Computed values

Compound & Symmetry & System & Theory & Remark & Result \\
\hline
ferroelectric TaLiO$_3$ & - & Se-for-Li substitution, 1 in 8 & r2SCAN+D3(BJ) & - & total spin moment m$_s$ of the cell 1 μB; largest atomic spin magnetic moment 0.397 μB \\
ordered Mg$_{0.8}$Cd$_{0.2}$Te & Cm, No. 8 & neutral vacant Mg site (site 3 of 4), 30-atom cell & PBEsol & doubtful: the moment doesn't fit the electron count, so bands are partly filled on this k-mesh & total spin moment m$_s$ of the cell 1.546 μB; largest atomic spin magnetic moment 0.171 μB \\
V$_2$HfBaO$_8$ & P-3m1, No. 164 & Mo-for-vanadium substitution, 1 in 6 & PBEsol & doubtful: the moment doesn't fit the electron count, so bands are partly filled on this k-mesh & total spin moment m$_s$ of the cell 0.547 μB; largest atomic spin magnetic moment 0.059 μB \\
PtSnO$_4$ & I4$_1$md, No. 109 & Fe-for-Pt substitution, 25% Fe & r²SCAN & doubtful: the moment doesn't fit the electron count, so bands are partly filled on this k-mesh & total spin moment m$_s$ of the cell 4.658 μB; largest atomic spin magnetic moment 3.886 μB \\
Al$_2$Ga$_2$In$_3$Sb$_7$ & Cm, No. 8 & neutral vacant In site (site 2 of 3), 42-atom cell & TM & doubtful: the moment doesn't fit the electron count, so bands are partly filled on this k-mesh & total spin moment m$_s$ of the cell 0.759 μB; largest atomic spin magnetic moment 0.112 μB \\
SnGe$_2$STe$_2$ & P3m1, No. 156 & neutral vacant S site, 24-atom cell & HSE12s & doubtful & total spin moment m$_s$ of the cell 0.500 μB; largest atomic spin magnetic moment 0.025 μB \\
WCoMg$_2$O$_6$ & R3, No. 146 & neutral vacant O site (site 1 of 2), 40-atom cell & PBEsol & - & total spin moment m$_s$ of the cell 10 μB; largest atomic spin magnetic moment 2.320 μB \\
Zn$_2$Cd$_2$Se$_3$Te & Pm, No. 6 & neutral Te-on-Cd antisite (site 3 of 4), 32-atom cell & PBEsol & doubtful & total spin moment m$_s$ of the cell 0.239 μB; largest atomic spin magnetic moment 0.073 μB \\
CrNaK$_2$H$_6$ & Fm-3m, No. 225 & neutral Cr self-interstitial, 30-atom cell & PBEsol & doubtful: the cell, or its vacuum, may be too small for this result & total spin moment m$_s$ of the cell 13.05 μB \\
PtS & P4$_2$/m, No. 84 & Cr-for-Pt substitution (site 3 of 3), 1 in 16 & PBEsol & - & total spin moment m$_s$ of the cell 4 μB; largest atomic spin magnetic moment 3.248 μB \\
hexagonal perovskite BaNiO3 & - & Se dopant on a Ni site, 1 in 6 & SCAN+rVV10 & - & total spin moment m$_s$ of the cell 2 μB; largest atomic spin magnetic moment 0.846 μB \\
L12 Pd$_3$V & - & Co-for-Pd substitution, 1 in 24 & r2SCAN+rVV10 & - & total spin moment m$_s$ of the cell 14.39 μB \\